First-principles data

DFT-r2SCAN gives LaNb₆Sn₅ in R3̄m a states at Fermi level with spin-orbit coupling of 0.43 per eV per atom. DFT-r2SCAN gives La2Pt6GaSi in Pmmn a states at Fermi level with spin-orbit coupling of 0.44 per eV per atom. DFT-r2SCAN predicts that LaPdAuSi₂ in I4̄m2 has a states at Fermi level with spin-orbit coupling of 0.36 per eV per atom. DFT-r2SCAN gives YZrIr2Ga4 in Amm2 a states at Fermi level with spin-orbit coupling of 0.57 per eV per atom.